Calculated properties

CoCuRbTe2 (I-4m2), same cell size and shape as RbCuMnTe2 / r2SCAN / computed band gap: 0.00 eV
SnV3O8 (P2) / PBEsol / density of states within about 0.4 eV of the Fermi level: 0.438 states/eV per atom / spin polarisation near the Fermi level: 88.36 % / largest spin moment on one atom: 1.126 μB
Ag7Ge (Fm-3m), +1% biaxial strain parallel to (001), zero out-of-plane strain / TPSS / density of states within about 0.2 eV of the Fermi level: 0.282 states/eV per atom
MnTlCsCl4Br2 (I-4m2) / r2SCAN / magnetic moment: 0.33 μB per atom
stannite Cu2HgGeS4 (I-42m), +2% biaxial strain in the (100) plane / HSE12+SOC / computed smallest direct gap: 1.559 eV / energy relative to the unstrained cell: 3.945 meV/atom / mean in-plane stress, positive in tension: 1.557 GPa; vs expt.: unstrained Cu2HgGeS4 (high-temperature orthorhombic, Pmn21): band gap 1.6 eV
Cu7Pd3 (C2/m) / r2SCAN / lattice constant a: 13.29 Å / lattice constant b: 3.742 Å / lattice constant c: 5.198 Å / density: 10.09 g/cm³ / mean distance to the nearest neighbour: 2.557 Å / β of the conventional cell: 103.5 °
xenon (Fm-3m) / PET-MAD-S 1.6+D3(BJ) (machine-learned potential) / volume: 59.0 Å³ per atom
Hf2ZrCr3N6 (P-62m) / LDA / formation energy: -1.18 eV per atom